Simulation summary

NaTl2Ag3S3 (space group P63/mmc) was studied in r2SCAN+rVV10, where its formation energy equals -0.41 eV per atom.
Within HSE06, La2PdPtBi2 (space group R3m) is found to have a formation energy of -1.23 eV per atom.